Computed values

We ran hybrid DFT (HSE06) on URh2Si2 in #139 (+3.6% biaxial strain in the (110) plane) and found that its magnetic moment is 0.00 μB per atom.
We ran DFT (PBEsol) on lithium hexafluoromolybdate(IV) in #149 (-1% biaxial strain in the (0001) plane) and found that its magnetic moment is 0.22 μB per atom.
When VCo in P4/nmm is calculated with AM05, the magnetic moment is 0.41 μB per atom.
We ran AM05 on Ba2Fe13O22 in #64 and found that its magnetic moment is 1.31 μB per atom.